Calculated properties

PET-OMAD-S (machine-learned potential) gives orthorhombic VMoSiGe (No. 25) a bulk modulus K of 171 GPa.